Simulation summary

- orthorhombic Au₄CaSr₃Sb₄ in Fmm2: r²SCAN mean nearest-neighbour (NN) distance of calcium for a coordination number of 12 3.494 Å